Ni atom inserted into amorphous AlN, charge +1, mean over cells / DD-PBE0 on r2SCAN geometries (remark: not checked against measurements; a learned potential made the glass; a lower path may be missing) / barrier to migrate 10 Å from its lowest site 2.55 eV